compound  symmetry  system  functional  remark  result
monoclinic InGa3AlSb5  Cm  (010) surface, 6.6 Å thick  DFT (r2SCAN)  -  electron affinity χ 4.6 eV
tetragonal La2Pd4AgSi3  P-4m2  Al_Si center (4-fold site), sublattice concentration 1/12  MACE-MPA-0 (machine-learned potential)  -  energy of substitution -0.3 eV
hexagonal IrCo2  P-6m2  -  SevenNet-l3i5 (machine-learned potential)  not the ground state  lowest optical-branch frequency at the BZ center (negative for an imaginary mode) 46.71 1/cm
tetragonal BaFeCoP2  I-4m2  V_Fe⁰ center, 25-site supercell  vdW-DF-cx  -  DOS within ~0.4 eV of E_F 0.593 states/eV per atom
hexagonal Sc3Pd2Al3Ga  P-6  -  SevenNet-0 (machine-learned potential)  -  polycrystalline shear modulus in the Voigt-Reuss-Hill approximation 21.33 GPa; VRH-averaged elastic modulus E 59.61 GPa; c11 129.2 GPa; c12 82.62 GPa; c13 84.74 GPa; c33 113.2 GPa
FrRuF6  R-3m  (11-20) surface, 8.1 Å film  r²SCAN+D3(BJ)  -  surface energy σ 0.1 J/m2
triclinic Ba5Mg4In4  P-1  V_Ba⁰ center (4-fold site), pure-element reservoirs, 26-atom supercell  vdW-DF-cx  doubtful: it includes the strain energy of another functional's geometry  ΔE_f 1.8 eV
monoclinic Mg3PdIn  C2/m  -  DFT (r2SCAN)  -  shortest interatomic distance 2.659 Å